Simulation summary

[r2SCAN molecular dynamics] CSi [P6₃mc, no. 186], Si PKA, polytype 4H, site: one of the inequivalent positions, coordination: 4 C, cell: 192 atoms at 0 K, recoil direction: [0.83 -1 0.17 -0.06], angle to bonded-neighbor direction: 51°, impact parameter: 0.6 Å to C lying 3.6 Å ahead: peak displacement of the struck atom (35.7 eV recoil) = 2.47 Å, peak displacement of the struck atom (42.8 eV recoil) = 2.80 Å, peak displacement of the struck atom (46.9 eV recoil) = 3.11 Å, peak displacement of the struck atom (51.4 eV recoil) = 4.52 Å
[r2SCAN molecular dynamics] Si [Fd3̄m, no. 227], Si PKA, PKA coordinated by 4 Si, 144-atom supercell, 0 K, recoil direction [0.77 -1 0.16], 43° from the direction to a bonded neighbor, impact parameter 0.7 Å with the Si atom 3.8 Å ahead: peak displacement of the struck atom (6.91 eV recoil) = 1.97 Å, peak displacement of the struck atom (8.29 eV recoil) = 2.34 Å, peak displacement of the struck atom (9.95 eV recoil) = 2.76 Å, peak displacement of the struck atom (11.9 eV recoil) = 3.21 Å, peak displacement of the struck atom (13.1 eV recoil) = 3.56 Å, peak displacement of the struck atom (14.3 eV recoil) = 5.07 Å
[r2SCAN molecular dynamics] Si3N4, recoiling Si atom, β-Si3N4 structure, bonded to 4 N, 182-atom cell at 0 K, kicked along [-0.9 -0.1 1 -0.09], 56° from pointing at a bonded neighbour, on a line that passes 1.3 Å from the N atom 3.0 Å ahead: peak displacement of the struck atom (11.9 eV recoil) = 1.18 Å, peak displacement of the struck atom (14.3 eV recoil) = 1.41 Å, peak displacement of the struck atom (17.2 eV recoil) = 1.69 Å, peak displacement of the struck atom (20.6 eV recoil) = 2.02 Å, peak displacement of the struck atom (24.8 eV recoil) = 2.45 Å, peak displacement of the struck atom (29.7 eV recoil) = 2.80 Å